Simulation summary

crystal  space group  method  remark  result
Ruddlesden–Popper Ba3Sn2O7  -  derived from AFQMC on cohesion (with the RPA's size correction)  -  cohesive energy gain due to electron correlation 2.11 eV/atom
copper(II) iodate  P21/m, monoclinic  r2SCAN+rVV10  the magnetic order is undecided  net magnetic moment μ 0.11 μB/atom